cubic TaRhCoCu (space group F-43m) by SCAN => density of states within about 0.2 eV of the Fermi level 0.266 states/eV per atom, mean Fermi velocity 4.006 10⁵ m/s
tetragonal NbCo3 (space group I4/mmm) by MVS => density of states within about 0.2 eV of the Fermi level 1.021 states/eV per atom, mean Fermi velocity 2.842 10⁵ m/s, spin polarisation near the Fermi level -67.59 %, largest spin moment on one atom 1.284 μB
orthorhombic Pt5NiGe3 (space group Amm2) by MS-PBEl => density of states within about 0.2 eV of the Fermi level 0.279 states/eV per atom
tetragonal LiTiZr2O6 (space group I4/m), at the lattice parameters of LiTiPb2O6 by r2SCAN meta-GGA => density of states within about 0.2 eV of the Fermi level 0.263 states/eV per atom, spin polarisation near the Fermi level 93.11 %, largest spin moment on one atom 0.362 μB